{"compound": "Sc2HfRh3", "space_group": "Cmmm", "method": "r2SCAN", "electrons per atom (filled shells, Sc 3d)": 1.7, "band centre from the Fermi level (filled shells, Sc 3d) [eV]": -2.90, "electrons per atom (filled shells, Hf 5d)": 2.9, "band centre from the Fermi level (filled shells, Hf 5d) [eV]": -3.39, "electrons per atom (filled shells, Rh 4d)": 8.4, "band centre from the Fermi level (filled shells, Rh 4d) [eV]": -3.24}
{"compound": "Sc2IrCuIn4", "space_group": "Amm2", "method": "r2SCAN", "mean Bader basin volume (Sc) [Å³]": 12.8, "mean Bader basin volume (Ir) [Å³]": 26.2, "mean Bader basin volume (Cu) [Å³]": 18.2, "mean Bader basin volume (In) [Å³]": 22.4}
{"compound": "SrTe8Zr4", "space_group": "C2/m, No. 12", "method": "HSE06", "theoretical band gap [eV]": 0.0}
{"compound": "CuAu-type BiNa", "method": "r2SCAN+rVV10", "mean Bader charge (Na) [e]": 0.81, "mean Bader charge (Bi) [e]": -0.81}
{"compound": "Ca4NiZn3", "space_group": "Pmm2, No. 25", "method": "r2SCAN", "field gradient Vzz (Ni) [×10²¹ V/m²]": 1.65, "field gradient's asymmetry (Ni)": 0.60, "quadrupole coupling size (Ni) [MHz]": 6.45, "highest NQR line (Ni) [MHz]": 3.41}
{"compound": "CoFe2Pt2", "space_group": "C2/m, No. 12", "method": "r2SCAN", "volume [Å³ per atom]": 13}
{"compound": "AgS2Sc", "space_group": "P-3m1, No. 164", "method": "r2SCAN", "mean Bader basin volume (Ag) [Å³]": 18.3, "mean Bader basin volume (Sc) [Å³]": 10.0, "mean Bader basin volume (S) [Å³]": 24.4}
{"compound": "V3W2", "space_group": "C2/m", "method": "r2SCAN", "absorption of a small sphere in water (400 to 700 nm) [μm²/μm³]": 11, "absorption of a small sphere in water (700 to 1350 nm) [μm²/μm³]": 4.8}
{"compound": "AcO6RuZr", "space_group": "P312, No. 149", "method": "r2SCAN", "hole mass (in the ab plane) [m_e]": 8.3, "hole mass (along c) [m_e]": 18}
{"compound": "GePtS", "space_group": "Pca2_1, No. 29", "method": "r2SCAN", "mean Bader charge (Pt) [e]": -0.31, "mean Bader charge (Ge) [e]": 0.87, "mean Bader charge (S) [e]": -0.56}
{"compound": "C12H9ClN4Pt", "space_group": "C2/c", "method": "r2SCAN+rVV10", "nearest neighbours (C–H) [Å]": 1.08, "nearest neighbours (C–N) [Å]": 1.33, "nearest neighbours (C–C) [Å]": 1.38, "nearest neighbours (Pt–C) [Å]": 1.91, "nearest neighbours (Pt–Cl) [Å]": 2.43}
{"compound": "CoGaLa3S7", "space_group": "P6_3, No. 173", "method": "r2SCAN", "mean electron effective mass [electron masses]": 8.70}
{"compound": "AlPt2", "space_group": "Pnma, No. 62", "method": "r2SCAN", "states at the Fermi level [per eV per atom]": 0.36}
{"compound": "CaFe3O5", "space_group": "Cmcm, No. 63", "method": "r2SCAN+U", "mean Bader charge (Ca) [e]": 1.57, "mean Bader charge (Fe) [e]": 1.73, "mean Bader charge (O) [e]": -1.35}
{"compound": "CsGdHgS3", "space_group": "Cmcm", "method": "r2SCAN+rVV10 shifted to the HSE06 gap", "onset of direct absorption at 1 per μm [eV]": 3.09, "theoretical onset above band gap [eV]": 0.06, "onset of direct absorption at 10 per μm [eV]": 3.75, "direct absorption at 589 nm [per μm]": 0.00, "efficiency of an ideal solar cell 0.5 μm thick by direct absorption [%]": 3.6}
{"compound": "Ag4ZnGa2", "space_group": "Immm", "method": "r2SCAN", "nearest neighbours (Ag–Zn) [Å]": 2.74, "nearest neighbours (Ag–Ga) [Å]": 2.83}